Sr2Sb (space group No. 139), (110) slab by RPBE => adsorption energy of intact NH3 (RPBE) -0.69 eV